ordered Sr0.25Ca0.75F2 (No. 221), O_{F}, O doping level: 6.25%
functional: r2SCAN meta-GGA
cell parameter a: 5.552 angstrom
average distance from the dopant site to its 10 nearest neighbors: 2.640 angstrom
ΔV_atom/V_atom: 0.588 %

MnS (No. 225), (001) slab, t_film = 9.9 Å
functional: DFT-LDA
remark: not the ground state
total magnetic moment per atom: 1.9 μ_B/atom

ordered Ge1.5Si1.5N4 (No. 174), Bi_{Ge}, 1 in every 6 substituted
functional: DFT (PBEsol)
cell parameter a: 7.935 angstrom
c: 3.040 angstrom
average distance from the dopant site to its 4 nearest neighbors: 2.135 angstrom
ΔV_atom/V_atom: 4.087 %

KO3Br (No. 160), (11-20) slab, t_film = 6.0 Å
functional: PBE+D3(BJ)
CBM depth below vacuum: 2.2 eV

WC-type MoN (No. 187)
functional: PET-OMAD-S (machine-learned potential)
ΔH_f: -0.5 eV atom⁻¹
lab value: MoN (phase not stated): formation enthalpy -0.363 eV/atom

TaSi3C4 (No. 215)
functional: MACE-MPA-0 (machine-learned potential)
G_VRH: 80.61 GPa
Hill-averaged Young's modulus: 205.5 GPa
highest zone-center phonon frequency of the computed cell: 665.4 cm^-1
E_mix (ref. SiC and TaC, both F-43m): 256.6 meV/atom
ν_VRH: 0.275
longitudinal sound velocity v_l (polycrystalline): 6.757 km/s

CuPt-ordered In0.5Ga0.5As (No. 160), (11-20) slab, t_film = 12.5 Å
functional: PBE+D3(BJ)
CBM depth below vacuum: 4.1 eV

zinc-blende CdSe (F-43m), (110) surface, 8.7 Å film
functional: HSE06 hybrid DFT
calculated minimum direct band gap: 2.231 eV
lab value: bulk CdSe (zincblende, F-43m): band gap 1.7 eV (300 K)